{"formula": "WAl2", "sg": "Fm-3m", "xc": "DFT (PBE)", "mean magnitude of the group velocity on the Fermi surface [10⁵ m/s]": 3.762}
{"formula": "PtAu", "sg": "No. 187", "case": "+2.25% biaxial strain in the (0001) plane, other dimensions held", "xc": "r2SCAN meta-GGA", "mean magnitude of the group velocity on the Fermi surface [10⁵ m/s]": 7.382, "strain energy [meV per atom]": 23.10, "⟨σ∥⟩ (tension positive) [GPa]": 9.429}
{"formula": "ZrN", "sg": "No. 194", "case": "+0.5% uniaxial strain along [0001]", "xc": "DFT (PBEsol)", "remark": "doubtful", "mean magnitude of the group velocity on the Fermi surface [10⁵ m/s]": 4.758}
{"formula": "HfMoN2", "sg": "No. 164", "case": "-1% biaxial strain in the (0001) plane", "xc": "DFT-LDA", "mean magnitude of the group velocity on the Fermi surface [10⁵ m/s]": 3.968, "strain energy [meV per atom]": 4.210, "⟨σ∥⟩ (tension positive) [GPa]": -6.439}
{"formula": "L12 LaPd3", "case": "-1% biaxial strain in the (001) plane", "xc": "LDA (VWN)", "mean magnitude of the group velocity on the Fermi surface [10⁵ m/s]": 7.483}
{"formula": "InSn", "sg": "No. 194", "xc": "DFT (PBEsol)", "remark": "doubtful", "mean magnitude of the group velocity on the Fermi surface [10⁵ m/s]": 10.72, "total-energy difference E − E_C222 [meV per atom]": 66.65}
{"formula": "HfZrN2", "sg": "No. 187", "case": "+1.6% biaxial strain in the (0001) plane", "xc": "DFT-LDA", "remark": "doubtful", "mean magnitude of the group velocity on the Fermi surface [10⁵ m/s]": 4.575}
{"formula": "Fe2CoPd", "sg": "P4/mmm", "xc": "r2SCAN+rVV10", "remark": "doubtful", "mean magnitude of the group velocity on the Fermi surface [10⁵ m/s]": 3.981}
{"formula": "MnAg3", "sg": "No. 25", "xc": "DFT (PBE)", "remark": "doubtful", "mean magnitude of the group velocity on the Fermi surface [10⁵ m/s]": 5.395}
{"formula": "YIn3", "sg": "No. 221", "case": "on the lattice of YTl3", "xc": "DFT (PBEsol)", "remark": "doubtful", "mean magnitude of the group velocity on the Fermi surface [10⁵ m/s]": 6.688}
{"formula": "SiSn", "sg": "Pm-3m", "xc": "TPSS", "mean magnitude of the group velocity on the Fermi surface [10⁵ m/s]": 13.70}
{"formula": "Te", "sg": "C2/m", "xc": "DFT-LDA", "mean magnitude of the group velocity on the Fermi surface [10⁵ m/s]": 7.559}